Simulation summary

Crystal, Case, Theory, Remark, "Zn 1s binding energy shift in the initial-state approximation, relative to the Zn mean in the pristine film [eV]", "Zn 1s BE shift (initial state only, same atom, defective minus pristine) [eV]"
amorphous InZnO_x (In/Zn = 1/3), "Zn atom (bonded to 4 O; 3.70 Å from the defect) at an O vacancy (charge 0; the missing O was bonded to 1 In and 3 Zn; nearest metals Zn at 1.8 Å, Zn at 1.9 Å, In at 2.2 Å, Zn at 2.8 Å and Zn at 3.4 Å)", DFT-r2SCAN, not checked against measurements; a learned potential made the glass; with the core hole its sign may differ, 0.25, 0.11
amorphous GaZnO_x (Ga/Zn = 1/2), "Zn atom (bonded to 4 O; 2.60 Å from the defect) at interstitial H (charge -1; as a hydroxyl; nearest metals Zn at 2.2 Å, Zn at 2.4 Å, Zn at 2.5 Å, Zn at 2.6 Å and Zn at 2.7 Å)", DFT-r2SCAN, "not checked against measurements; a learned potential made the glass; metals trap two of the electrons, and in HSE06 such forms are almost never as stable as charge +1; includes a lasting rearrangement of the glass; without the cell's charged background, about 0.2 eV higher per unit of positive charge; with the core hole its sign may differ", -0.01, -0.20
amorphous InZnO_x (In/Zn = 1/2), "Zn atom (bonded to 4 O; 3.93 Å from the defect) at an O vacancy (charge 0; the missing O was bonded to 2 In and 2 Zn; nearest metals In at 1.7 Å, Zn at 2.1 Å, Zn at 2.4 Å, In at 2.6 Å and Zn at 3.2 Å)", DFT-r2SCAN, not checked against measurements; a learned potential made the glass; it may ionize in a larger cell; with the core hole its sign may differ, -0.12, -0.03
amorphous InZnO_x (In/Zn = 1/5), "Zn atom (neighbours O at 1.94, 1.97 and 2.09 Å; H at 1.66 Å; nearest metal Zn at 2.46 Å; 1.66 Å from the defect) at interstitial H (charge -1; as H on metal; nearest metals Zn at 1.7 Å, Zn at 1.7 Å, Zn at 2.6 Å, In at 2.6 Å and In at 3.3 Å)", DFT-r2SCAN, "not checked against measurements; a learned potential made the glass; usually not the lowest form at this charge; without the cell's charged background, about 0.2 eV higher per unit of positive charge; with the core hole its sign may differ", 0.83, 0.77